Q: What does r2SCAN give for the Cd(Si) defect in 4H-carborundum (Si(h) site, total magnetization 2 μ_B (q = 0) and 1 μ_B (q = -1))?
A: The configuration coordinate displacement ΔQ for the 0/-1 transition is 0.74 amu^½ Å and the ΔR_max between charge states 0 and -1 is 0.04 Å.

Q: What does r²SCAN + a Boltzmann size-effect model give for MgPd5P (space group P4/mmm, #123) ((100) surface orientation, in-plane transport direction orthogonal to [010], no grain boundaries, purely diffuse surface scattering) (remark: not checked against measurements; its bulk resistivity comes from a calculation that missed its lab check)?
A: The line resistivity at 295 K (5 nm CD, aspect ratio 1) is 21.8 uOhm cm, the line resistivity at 295 K (10 nm CD, aspect ratio 1) is 15.6 uOhm cm and the line resistivity at 295 K (20 nm CD, aspect ratio 1) is 12.3 uOhm cm.

Task: estimate the scalar-relativistic CCSD(T) result for a two-atom system of uncharged Si and Te in free space (most stable electronic state found, E = 0 for the dissociated atoms) (remark: not checked against measurements).
Answer: V(r = 0.25 Å) 7766.3 eV, V(r = 0.3 Å) 5183.6 eV, V(r = 0.35 Å) 3590.8 eV, V(r = 0.45 Å) 1831.5 eV, V(r = 0.5 Å) 1361.8 eV and V(r = 0.6 Å) 808.2 eV

Task: estimate the r2SCAN result for an O atom (neighbours Ga at 1.81 Å (which has 4 O), Ga at 1.85 Å (4 O), Zn at 1.96 Å (4 O)) in low-density amorphous InGaZnO4 (4.75 g/cm³) (quenched sample no. 5, free of defects) (remark: not checked against measurements; a learned potential made the glass).
Answer: O 1s XPS binding energy shift (initial-state approximation) referenced to the mean of all O sites in the defect-free film 0.15 eV

Task: estimate the B3LYP-D4/C-PCM result for the intermediate in the aqueous cleavage of the P-O bond of PH(O)(OCH2CH3)-OCH2CH3 by OH⁻ (3 further explicit waters, etchant at 1 mol/L, associative path; at this point: adduct).
Answer: P-O bond distance (bond to the leaving group) 1.818 Å

Q: What does harmonic transition-state theory on optB88-vdW//rev-vdW-DF2 give for the reaction BH3* → BH2* + H* on Ru(10-15) (remark: the same calculation in rev-vdW-DF2 missed its lab check on barriers)?
A: The log10 k_f(200 °C) in s⁻¹ is 12.8, the log10 k_f(300 °C) in s⁻¹ is 12.9, the log10 k_f(400 °C) in s⁻¹ is 12.9, the log10 of the reverse reaction rate per site in s⁻¹ at unit coverages and 300 °C is 8.5 and the common logarithm of the reaction probability per molecule striking the surface from the gas at 300 °C is 0.0.

Q: What does HSE06 (relaxed in HSE06) give for an O vacancy with two H inside, in amorphous GaZnO (cation ratio Ga:Zn = 2:1) (E_F at the CBM, chemical potentials referenced to ½O2 and ½H2) (remark: a learned potential made the glass; not checked against measurements)?
A: The standard deviation of the formation energy over sites, charge state +2 is 0.59 eV and the standard deviation of the formation energy over sites, charge state 0 is 0.24 eV.

Task: estimate the transition-state theory on optB88-vdW//r²SCAN+rVV10 result for the reaction MoF5* + H2 → MoHF4* + HF on amorphous Si3N4 with 4.3 NH2 and 4.3 NH per nm², carrying the product of N-H* + MoF6 → N-MoF5* + HF (1.16 nm² cell, gas at 10 Pa) (remark: not checked against measurements; its edge-sharing tetrahedra may be unusually reactive; one patch of a glass that a learned potential made; the precursor's own reaction is doubtful; the saddle may be that of another motion; the slab has a lower form).
Answer: activation energy for reaction out of the adsorbed state from the Arrhenius equation at 250 °C 1.10 eV, log10 of the rate constant from the adsorbed state in s⁻¹ at 250 °C -1.3, lg(k_rev/s⁻¹), T = 250 °C 11.8 and lg of the reactive collision probability at the surface at 250 °C -15.6

Task: estimate the transition-state theory on r²SCAN+rVV10 result for the reaction O-H* + HfCpCl3 → O-Hf(C5H5)Cl2* + HCl (HfCpCl3 = trichloro(cyclopentadienyl)hafnium) at a full inhibitor layer of bis(dimethylamino)dimethylsilane (bound by SiMe2(NMe2)2 + H* → SiC4H12N* + C2H7N; 1.7 per nm²) on amorphous HfO2 with 6.7×10¹⁴ OH/cm² (lateral cell area 1.19 nm², under 10 Pa of gas) (remark: not checked against measurements; from a constrained structure, not a true saddle; one patch of a glass that a learned potential made; with estimated vibrations).
Answer: activation energy for reaction out of the adsorbed state from the Arrhenius equation at 250 °C 0.12 eV, log10 of the pre-exponential factor for the reaction from the adsorbed state in s⁻¹ at 250 °C 11.1, log10 of the rate constant from the adsorbed state in s⁻¹ at 250 °C 9.9 and lg of the reactive collision probability at the surface at 250 °C -11.2

Q: What does B2GP-PLYP-D3(BJ)//ωB97X-D3(BJ) give for RuCl2Br⁺ formation from gas-phase RuCl3Br (e⁻ + RuCl3Br → RuCl2Br⁺ + Cl + 2e⁻) (remark: not checked against measurements; a ground state's spin is unsure)?
A: The 0 K thermochemical limit for the reaction is 11.78 eV.

Q: What does r²SCAN+rVV10 give for TiCl4 on the 2×1 Ge(100) surface, each dimer half SH- and half H-terminated, with the SH ends all on one side of the row (molecularly adsorbed at 0.78 per nm²)?
A: The adsorbate net charge from Bader analysis is -0.15 e and the vacuum level shift ΔE_vac due to adsorption is 0.30 eV.

Q: What does HSE06-D3(BJ)//r²SCAN+rVV10 give for the reaction InCH3(g) → InCH3* (adsorption of a growth species) on H-covered AlN(000-1) (H on three top atoms in four, 1.00 nm² cell) (remark: not checked against measurements)?
A: The adsorption energy (negative if bound) is -1.34 eV.

Q: What does HSE06 ΔSCF on r²SCAN geometries give for the O(C) defect in diamond (carbon) (charge -2, atom: C with 1 O at 1.37 Å and 3 C at 1.51 to 1.59 Å, 1.4 Å from the defect) (remark: such values missed their lab check)?
A: The C 1s binding energy shift with respect to the pristine bulk is -0.23 eV.

Q: What does DD-RSH-CAM give for the Br(O) defect in beta-gallium sesquioxide (4i Wyckoff site, 3 Ga neighbours, mean distance 1.91 Å)?
A: The Br–Ga nearest-neighbour bond length for charge +2 is 2.57 Å, the off-center displacement of Br (charge state +2) is 0.55 Å, the Br–Ga nearest-neighbour bond length for charge +1 is 2.42 Å and the off-center displacement of Br (charge state +1) is 0.49 Å.

Task: estimate the binary-encounter-Bethe (BEB) theory on Hartree-Fock orbitals with an ωB97M-V threshold result for gaseous CHFClBr (name: bromochlorofluoromethane) (remark: not checked against measurements).
Answer: electron-impact ionization rate constant (Maxwellian EEDF, T_e = 2 eV) 1.6e-16 m³/s, electron-impact ionization rate constant (Maxwellian EEDF, T_e = 3 eV) 1.5e-15 m³/s, electron-impact ionization rate constant (Maxwellian EEDF, T_e = 5 eV) 1.1e-14 m³/s and electron-impact ionization rate constant (Maxwellian EEDF, T_e = 10 eV) 6.2e-14 m³/s

Task: estimate the HSE06 result for Cl on Se's site in zinc-blende ZnSe (space group F-43m) (with the pure elements as reservoirs) (remark: not checked against measurements).
Answer: formation energy (E_F = E_g/2) -0.04 eV, favoured charge state with the Fermi energy at the middle of the band gap 1 e and E_form at the VBM (q = +1) -1.25 eV

Task: estimate the LAK ΔSCF on r²SCAN geometries result for an added Al atom (bonded to 1 O at 1.95 Å and 8 W at 2.65 to 3.18 Å; in the electrode's outer plane) at Al on W's site (in the electrode's outer plane) in a stack of amorphous Al2O3 sandwiched between W(110) electrodes with 6.2 additional O atoms/nm² (remark: atoms' shifts narrowly missed their lab check; one small model of the interface; the stack has a lower, rebuilt form; includes a wider rearrangement of the stack; the oxide's binding energies are probably too high).
Answer: Al 2p BE (vs. E_F, calibrated to one measured line) 72.79 eV

Q: What does HSE06 on r²SCAN geometries give for glide on (11-22) with slip vector 1/3[-1-123] in BN (boron nitride) (space group P63mc, #186) (glide plane in the 0.82 Å interlayer gap) (remark: not checked against measurements)?
A: The unstable SFE with both in-plane and out-of-plane relaxation is 6698 mJ/m².

Q: What does CCSD(T)//ωB97X-D3(BJ) give for the gas-phase dissociative ionization e⁻ + Hf(NH2)2(NMe2) → Hf(NH2)(NMe2)⁺ + NH2 + 2 e⁻ (remark: not checked against measurements)?
A: The 0 K thermochemical limit for the reaction is 10.37 eV.

Q: What does HSE06 give for polar o-ZrO2 co-doped with cation-site Y (6.25%) and anion-site F (3.12%) (fully relaxed, single Zr30Y2O62F2 SQS)?
A: The direction-averaged clamped-strain static permittivity is 24.2, the static dielectric tensor component ε_11 at fixed strain, with 1 along the long axis a is 20.5, the clamped static relative permittivity along b is 25.9 and the polar-axis (c) static dielectric constant, strain-clamped is 26.2.

Q: What does r2SCAN give for the 12 O atoms (those within 4 Å of the defect) at an O vacancy (charge 0; the missing O was bonded to 3 In and 2 Zn; nearest metals In at 1.5 Å, Zn at 2.2 Å, Zn at 2.3 Å, In at 2.6 Å and In at 2.6 Å) in In-Zn-O in the amorphous phase (In:Zn at. ratio 1:5) (remark: not checked against measurements; a learned potential made the glass)?
A: The initial-state ⟨E_B(defect) − E_B(no defect)⟩ for the O 1s level of the same atoms is 0.23 eV.

Q: What does r2SCAN give for RuAl(110)/3C-SiC(111) CSL heterointerface (Si-terminated SiC) with interstitial N (interfacial solute density of one atom per 1.64 nm², 13:20 surface cells in coincidence at 16.1°, SiC side strained by 0.8% and -1.3%) (remark: this method missed its lab check; an idealized interface, with no sites tried inside the SiC; includes a transfer of charge that parted faces wouldn't have)?
A: The Rice-Wang change in work of separation per solute atom, solute on the SiC fracture surface (negative if embrittling) is -0.31 eV and the change in interfacial work of separation ΔW_sep per area, solute on the SiC side after fracture is -0.03 J/m2.

Task: estimate the PBEsol ΔSCF on r²SCAN+rVV10 geometries result for a C atom (in C5H7O; bonded to O and 2 C) of reacted acetylacetone (enol) (split into C5H7O (on Si) and OH (on Si)) on clean (100) surface of silicon with p(2×2) ordering of buckled dimers (coverage = 0.85/nm2) (remark: other products may be lower; less sure, as electrons probably drifted into a level that the hole pulls down).
Answer: C 1s BE (vs. E_vac of the adsorbate-free surface, one-point calibration to experiment) 291.22 eV

Q: What does r2SCAN give for a Ga atom (with a share of the trapped electrons; neighbours O at 1.82, 1.86 and 1.91 Å; nearest metal In at 2.71 Å; 1.48 Å from the defect) at an O vacancy (charge 0; the missing O was bonded to 1 In, 1 Ga and 2 Zn; nearest metals Ga at 1.5 Å, In at 2.0 Å, Zn at 2.1 Å, Zn at 2.8 Å and Zn at 2.9 Å) in a-InGaZnO (In:Ga:Zn = 5:1:6) (remark: a learned potential made the glass)?
A: The change in s-orbital occupation in the atomic sphere relative to the same atom in the defect-free structure is 0.07.

Task: estimate the r2SCAN result for Zr(Si)-S(O) in alpha-quartz silicon(IV) oxide (space group P3221, #154) (defect charge of 0).
Answer: net atomic charge from Bader analysis for one O atom 4.1 Å from the center of the defect -1.62 e and net atomic charge from Bader analysis for one Si atom 5.0 Å from the center of the defect 3.23 e

Q: What does harmonic transition-state theory on optB88-vdW//rev-vdW-DF2 give for *SiH3SiH2SiH2 → *SiH2SiH2 + *SiH3 on the Si-terminated (111) facet of NiSi2 (remark: the same calculation in rev-vdW-DF2 missed its lab check on barriers)?
A: The log10 k_f(200 °C) in s⁻¹ is 2.4, the log10 k_f(300 °C) in s⁻¹ is 4.1, the log10 k_f(400 °C) in s⁻¹ is 5.3 and the log10 of the reverse reaction rate per site in s⁻¹ at unit coverages and 300 °C is -3.0.

Q: What does CCSD(T)//PBE0-D3(BJ) give for the gas-phase reaction SnH3(SMe) → SnH2 + MeSH (remark: not checked against measurements)?
A: The ΔH‡_298K for a single step is 170.4 kJ mol⁻¹.

Task: estimate the optB88-vdW//r²SCAN+rVV10 result for the reaction [C5H7O2]* + Mo(PhEt)2 → [C5H7O2]Mo(PhEt)* + PhEt (Mo(PhEt)2 = bis(ethylbenzene)molybdenum) at a full inhibitor layer of acetylacetone (enol) (bound by Hacac → C5H7O2* + ½ H2; 3.3 per nm²) on bare Mo(110) slab (lateral cell area: 1.54 nm²) (remark: not checked against measurements; from a constrained structure, not a true saddle; the true top may be higher).
Answer: transition-state level, with the zero of energy at the separated reactants 0.71 eV and activation energy E_a referenced to the adsorbed state 1.64 eV

Q: What does HSE06 on r²SCAN geometries give for a Ga atom (neighbours O at 1.88, 1.88 and 1.89 Å; nearest metal Ga at 2.80 Å; 2.16 Å from the defect) with the most spin in its sphere at an O vacancy holding one H (charge 0; as H on metal; the missing O was bonded to 3 Ga; nearest metals Ga at 1.7 Å, Ga at 2.2 Å, Ga at 2.4 Å, Ga at 3.1 Å and Zn at 3.5 Å) in Ga-Zn-O in the amorphous phase (Ga:Zn at. ratio 5:1) (remark: a learned potential made the glass; this form is never the stable one in HSE06)?
A: The s-channel spin population in the atom's projector augmented-wave sphere is 0.197 electrons, the on-site p spin magnetisation within the PAW radius is 0.128 electrons and the d-orbital spin population in the atom's PAW sphere is 0.006 electrons.

Task: estimate the harmonic transition-state theory on r²SCAN+rVV10//rev-vdW-DF2 result for the reaction Al(N(CH3)2)3F* → Al(N(CH3)2)3* + F* on Al/Rh-terminated RhAl(110) (remark: the same calculation in rev-vdW-DF2 missed its lab check on barriers).
Answer: log10 k_f(200 °C) in s⁻¹ 3.2, log10 k_f(300 °C) in s⁻¹ 5.1, log10 k_f(400 °C) in s⁻¹ 6.5 and log10 of the reverse reaction rate per site in s⁻¹ at unit coverages and 300 °C 7.6

Task: estimate the rev-vdW-DF2//r²SCAN+rVV10 result for the reaction Ru(tmm)(CO)3 → Ru(tmm)(CO)2* + CO (Ru(tmm)(CO)3 = tricarbonyl(trimethylenemethane)ruthenium) on amorphous Al2O3 with 7.2×10¹⁴ OH/cm² (lateral cell area: 1.11 nm²) (remark: not checked against measurements; one patch of a glass that a learned potential made; the slab has a lower form).
Answer: adsorbed-product state energy with respect to the isolated reactants 0.39 eV, net reaction energy with reactants and products at infinite separation 0.69 eV and gaseous product desorption energy 0.29 eV

Q: What does rev-vdW-DF2 give for solid Ga(C8H19Sb)(tBu)3 (C8H19Sb has SMILES C[CH2][Sb]([CH2]C)[C](C)(C)C) (molecular solid, space group: P21/c, formula units per primitive cell: 4)?
A: The D_calc is 1.355 g/cm3 and the unit-cell length along the unique axis is 23.665 Å.